DFT results

When defect chalcopyrite CdGa₂Te₄ (space group I4̄) is calculated with MACE-MPA-0 (machine-learned potential), the elastic modulus C44 is 23.10 GPa, the Poisson's ratio νH in the Hill approximation is 0.261, the isotropic aggregate VP is 2.955 km/s, the aggregate shear-wave velocity VS is 1.681 km/s and the elastic Debye temperature θD is 172.1 K. When YScIn₂O₆ (space group P3̄m1) is calculated with MACE-MPA-0 (machine-learned potential), the elastic modulus C44 is 66.13 GPa, the Poisson's ratio νH in the Hill approximation is 0.338, the isotropic aggregate VP is 6.417 km/s, the aggregate shear-wave velocity VS is 3.173 km/s and the elastic Debye temperature θD is 440.1 K. When Mg₃Zn₅S₇Se (space group P3m1) is calculated with PET-OMat-S (machine-learned potential), the elastic modulus C44 is 21.25 GPa. When MnFe₆Pd (space group P4/mmm) is calculated with MACE-MPA-0 (machine-learned potential), the elastic modulus C44 is 115.9 GPa. We ran MACE-MPA-0 (machine-learned potential) on RbZnScN2 (space group P-4m2) and found that its elastic modulus C44 is 6.14 GPa and its Poisson's ratio νH in the Hill approximation is 0.314. We ran PET-OMat-S (machine-learned potential) on Zr3Si3N8 (space group P-6) and found that its elastic modulus C44 is 32.53 GPa, its Poisson's ratio νH in the Hill approximation is 0.370, its isotropic aggregate VP is 6.604 km/s, its aggregate shear-wave velocity VS is 2.999 km/s and its elastic Debye temperature θD is 419.5 K. When CeBa₂NbO₆ (space group P4/mmm) is calculated with SevenNet-l3i5 (machine-learned potential), the elastic modulus C44 is 46.82 GPa, the Poisson's ratio νH in the Hill approximation is 0.294, the isotropic aggregate VP is 5.719 km/s, the aggregate shear-wave velocity VS is 3.088 km/s and the elastic Debye temperature θD is 405.1 K. In experiments on InAs (F-43m), the Poisson's ratio is 0.3, the longitudinal speed of sound is 4.28 km/s and the transverse speed of sound is 2.35 km/s. In experiments on InAs (cubic, F-43m), the Debye temperature is 248 K (300 K). We ran GGA-PBE on NaCl-type InAs and found that its elastic modulus C44 is 15.31 GPa, its Poisson's ratio νH in the Hill approximation is 0.321, its isotropic aggregate VP is 3.792 km/s, its aggregate shear-wave velocity VS is 1.949 km/s and its elastic Debye temperature θD is 226.1 K.